First-principles data

According to r2SCAN, oxygen vacancy near the SiO2/Si(111) interface (4.5 Å from interface 1 in a-SiO2, coordinated by 2 Si) (remark: one site in one model; one charge is only metastable; the same calculation in HSE06 missed its lab check) has a (+2/+1) charge transition level above the Si VBM of -0.97 eV, a (+2/0) charge transition level above the Si VBM of -1.53 eV and a (+1/0) charge transition level above the Si VBM of -2.09 eV.

At the r2SCAN-D4/SMD//B3LYP-D4 level, Si–N bond cleavage in the silicon nitride cluster model Si(NHSiH3)2(NH2)-NHSiH3 by two HF molecules in aqueous solution (reactants plus 3 explicit H2O, preformed etchant complex conc. 1 M, associative mechanism) (remark: this method missed its lab check; ωB97M-V's Si-N barriers are far below those from measured etch rates) shows a ΔG‡ at 25 °C (maximum rise in G from the reactants or any prior minimum) of 35.9 kJ mol⁻¹ and a common logarithm of the transition-state theory (TST) rate per bond per second with 1 molar pre-associated etchant at 25 °C of 6.5.

According to r2SCAN on r2SCAN+rVV10 geometries, an F atom (in F5W; bonded to W; F-W 1.83 Å; one of 3 alike) of the adsorbed product of the step WF6 → WF5* + F* on clean wurtzite ZnO(10-10) (coverage 0.75 × 10¹⁴ cm⁻²) (remark: the product may have lower forms) has a ground-state QTAIM charge of F of -0.56 e and a difference between the highest and lowest initial-state F 1s shifts of like atoms of 0.52 eV.

At the r2SCAN level, F diffusing along the Ir(111)/TiN(111) CSL interface (N termination) (16:13 coincidence cell, rotation angle 13.9°, TiN strained by 0.8% and 0.8%) (remark: this method missed its lab check; an idealized interface) shows an energy change on segregation from the lowest-energy site in bulk Ir (negative if energetically favourable) of -3.37 eV.